Computed values

zinc-blende GaAs (F-43m), Nb on Ga's site, charge +1, 1 unpaired electron / r2SCAN meta-GGA (remark: sensitive to a small gap between the defect's levels) / k_stretch(Nb–As) for the 4 nearest As atoms 8.7 eV/Å²